{"formula": "cubic Al2Pt", "sg": "Fm-3m", "xc": "r²SCAN", "mean Bader charge of Pt [e]": -4.03, "mean Bader charge of Al [e]": 2.02}